DFT results

MS2 run on tetragonal C1 Si3 in P-4m2, no. 115 finished: average DOS within approximately ±0.4 eV of the Fermi level = 0.101 states/eV per atom
r2SCAN+D3(BJ) run on trigonal S4 Se2 Ti2 V1 in P3m1, no. 156 finished: average DOS within approximately ±0.4 eV of the Fermi level = 0.329 states/eV per atom, spin polarization near EF = 56.04 %, largest atomic spin magnetic moment = 1.159 μB